Simulation summary

At the DFT (r2SCAN) level, the (110) surface of NaCd (Fd-3m) shows a work function φ of 3.1 eV. At the DFT (r2SCAN) level, the (001) surface of Ag3AsSe4 (I-42m) shows a surface formation energy of 0.2 J/m^2. At the RPA, on RPBE's structures level, the (0001) facet of rhombohedral barium cobalt oxide (Ba3Co10O17) (R-3m, No. 166) (sites: 1) shows an E_ads^RPA(CH3) of 0.71 eV. According to DFT (r2SCAN), Fe4Ni15Si (P4/mmm) has a mean atomic volume of 11 Å³/atom. At the r2SCAN+rVV10 level, Rb2SiF6 (Fm-3m) shows a ΔH_f of -3.5 eV/atom. In the lab, Rb2SiF6 (Fm-3m) shows a formation enthalpy of -2838 kJ/mol (single crystal, 298 K). At the DFT (r2SCAN) level, a (001)-oriented triclinic CuTi7(CO3)16 surface (P-1, No. 2) shows a surface formation energy of 0.6 J/m^2. At the r2SCAN+rVV10 level, trigonal Ag2SiF6 (P-3m1, No. 164) shows an electron density-of-states effective mass of 0.50 m₀, a hole density-of-states effective mass of 17.81 m₀, a smallest vertical gap to the next band up among states near the conduction band edge of 3.72 eV, a minimum directional electron effective mass of 0.49 m₀, a maximum directional electron effective mass of 0.52 m₀ and a splitting between the spin-up and spin-down conduction band minima of 0.00 eV. At the DFT (r2SCAN) level, the (100) facet of tetragonal calcium platinum silicide (CaPtSi3) (I4mm, No. 107) shows a hydrogen adsorption energy calculated with the r²SCAN functional of -0.279 eV, a r²SCAN adsorption energy of CO of -1.00 eV and a r²SCAN adsorption energy difference ΔE_H − ΔE_CO of 0.72 eV.